DFT results

magnesium tin mercury selenide (Mg$_2$SnHg$_2$Se$_5$) (R3m) by GGA-PBEsol => formation energy per atom -0.6 eV atom⁻¹